We ran r2SCAN on Sr2Pt2InH2 (strontium platinum indium hydride) (C2/c, no. 15) (spin polarisation off) and found that its E_f is -0.78 eV per atom. We ran r2SCAN on CsFe2Zn2As3 (cesium iron zinc arsenide) (P4mm, no. 99) and found that its computed electronic band gap is 0.26 eV. When CsCrF4 (cesium chromium fluoride) (P-62m, no. 189) is calculated with PBE, the computed electronic band gap is 1.59 eV. When Al2 H3 O12 P3 (P1, no. 1) is calculated with r2SCAN, the magnetic moment per atom is 0.00 μ_B/atom. We ran PET-MAD, harmonic (on a structure that the potential relaxed and DFT didn't) on NaHg4F5 (sodium mercury fluoride) (Aem2, no. 39) and found that its lowest Γ-point optical phonon frequency from a machine-learned potential (negative if imaginary) is -42 cm⁻¹, its ω_max(Γ) (MLIP, no LO-TO splitting) is 425 cm⁻¹, its minimum phonon frequency over cell-doubling q-points with a machine-learned interatomic potential (negative values denote imaginary frequencies) is -44 cm⁻¹, its wavenumber of the largest imaginary mode from a machine-learned force field (written as negative, 0 if absent) is -44 cm⁻¹ and its highest phonon wavenumber calculated with a machine-learning force field is 425 cm⁻¹. When Pb3C12ClF5 (P1) is calculated with r2SCAN, the magnetic moment per atom is 0.00 μ_B/atom. When Ca2CoAlO5 (calcium cobalt aluminum oxide) (C2, no. 5) is calculated with r2SCAN, the density is 3.94 g/cm^3, the decomposition energy ΔEd (compound minus competing phases) is 47 meV/atom and the cohesive energy Ec is 5.69 eV per atom. When V2NiC2 (vanadium nickel carbide) (I4/mmm, no. 139) is calculated with r2SCAN, the magnetic moment per atom is 0.00 μ_B/atom. When K3Ag2Cu2O8 (potassium silver copper oxide) (P-1, no. 2) is calculated with r2SCAN, the site magnetic moment (max.) is 0.12 μB, the net magnetization is 0.05 T, the magnitude of the spin polarization at the Fermi level is 100 % and the min(E_non-FM) − EFM is 28 meV per magnetic atom. When Cs2BiTaO6 (cesium bismuth tantalum oxide) (Fm-3m, no. 225) is calculated with HSE06, the computed electronic band gap is 1.13 eV. When LiAuF4 (lithium gold fluoride) (C2/c, no. 15) (element: Au) is calculated with r²SCAN, harmonic, the r2SCAN wavenumber of the lowest Γ-point optical phonon (negative when imaginary) is 56 cm⁻¹, the largest vibrational wavenumber at the Brillouin-zone centre (r2SCAN, LO shift omitted) is 648 cm⁻¹, the DFT (r2SCAN) frequency of the lowest-lying period-doubling lattice mode (imaginary taken as negative) is 26 cm⁻¹, the r²SCAN minimum phonon frequency (negative if imaginary, otherwise set to 0) is 0 cm⁻¹, the maximum phonon frequency (r2SCAN) is 675 cm⁻¹ and the mode-averaged phonon frequency ω_avg from the r2SCAN meta-GGA is 281 cm⁻¹. When Eu2Ga3Ge (P-6m2) is calculated with r2SCAN, the density is 6.90 g/cm^3, the cohesive energy Ec is 3.46 eV per atom and the electronic DOS g(EF) is 0.61 per eV per atom. We ran r2SCAN on Ni3Cu (Pm-3m) and found that its site magnetic moment (max.) is 0.62 μB, its net magnetization is 0.47 T and its magnitude of the spin polarization at the Fermi level is 62 %. When Ge1 Ni1 Te1 (R-3m, no. 166) is calculated with r²SCAN+rVV10, the density is 7.53 g/cm^3, the cohesive energy Ec is 4.00 eV per atom and the electronic DOS g(EF) is 0.477 per eV per atom. When TlInF2 (P21/m) is calculated with r²SCAN+rVV10, the cell volume per atom is 20.0 Å3/atom. We ran r2SCAN on olivine-type Ca2SiSe4 and found that its magnetic moment per atom is 0.00 μ_B/atom.